DFT-r2SCAN run on Co2ZnGe in #225 finished: formation energy per atom = -0.03 eV atom⁻¹
DFT-r2SCAN run on Pu2Ni2Sn in #127 finished: formation energy per atom = -0.40 eV atom⁻¹
DFT-r2SCAN run on CaY2Te4 in #227 finished: formation energy per atom = -1.69 eV atom⁻¹
r²SCAN+rVV10 run on LiRaPt2Al2 in #194 finished: formation energy per atom = -0.82 eV atom⁻¹
DFT-r2SCAN run on Fe8Hg2Al3B8 in #71 finished: formation energy per atom = -0.18 eV atom⁻¹
r²SCAN+rVV10 run on SrSnAs2 in #140 finished: formation energy per atom = -0.75 eV atom⁻¹
DFT-r2SCAN run on CsBi2F7 in #15 finished: formation energy per atom = -2.71 eV atom⁻¹
r²SCAN+rVV10 run on MnClF in #156 finished: formation energy per atom = -2.20 eV atom⁻¹